First-principles data

GaB4P5 (space group Imm2), at 0.5 GPa by PBEsol -> calculated band gap E_g 0.15 eV
Ag (elemental silver) (space group C2/m), -2.4% isotropic strain within the (001) plane by SCC-DFTB (tight binding) -> average DOS within approximately ±0.2 eV of the Fermi level 0.338 states/eV per atom, avg. Fermi velocity v_F 11.72 10⁵ m/s, strain energy per atom 3.649 meV atom⁻¹, average in-plane stress (tensile positive) -1.206 GPa
Co3SeSi2S (space group R3m) by PBE -> E_form -0.19 eV atom⁻¹
YP2 (space group P6/mmm) by PBEsol -> E_form -0.82 eV atom⁻¹
ordered W0.8Mo0.2N (space group P-6m2), +0.8% isotropic strain within the (0001) plane by PBEsol -> lattice constant a 2.869 Å, c 14.26 Å, density 14.72 g/cm³, mean NN distance 2.176 Å, minimum distance from W to its nearest neighbors 2.152 Å, longest W–neighbour distance in the first coordination sphere 2.191 Å
ordered Si0.5Ge0.25Sn0.25 (space group P3m1) by r2SCAN -> E_form 0.16 eV atom⁻¹
Sc2In2As3N (space group I4/mmm) by PBEsol+SOC (remark: doubtful) -> average DOS within approximately ±0.2 eV of the Fermi level 0.167 states/eV per atom
SnZrSe4 (space group I-4) by HSE06@PBE -> calculated band gap E_g 1.89 eV
AgTlTeO3 (space group Iba2), +3.38% shear deformation between [100] and [010] by rev-vdW-DF2 -> mean NN distance 2.087 Å, minimum distance from Te to its nearest neighbors 1.906 Å, longest Te–neighbour distance in the first coordination sphere 1.916 Å
Pb2FeNbO6 (space group P4/mmm), -2% uniaxial strain along [001] by SevenNet-0 (machine-learned potential) (remark: not the ground state) -> strain energy per atom 2.896 meV atom⁻¹, tension-positive uniaxial stress -3.569 GPa
Hf2TiO6 (space group I4/mmm), under 16 GPa by PBEsol -> lattice constant a 3.445 Å, c 14.62 Å, density 9.587 g/cm³, mean NN distance 2.099 Å, minimum distance from Ti to its nearest neighbors 2.078 Å, longest Ti–neighbour distance in the first coordination sphere 2.078 Å
KAgBr2 (space group P-3m1), under 3 GPa by PBE -> calculated min. direct gap 2.533 eV